Computed values

Calculations on BaMgPd2Zn2 (space group P-3m1, no. 164) ((11-20) in-plane biaxial strain of +1%, no out-of-plane cell relaxation) with HSE yield a theoretical band gap of 0.00 eV.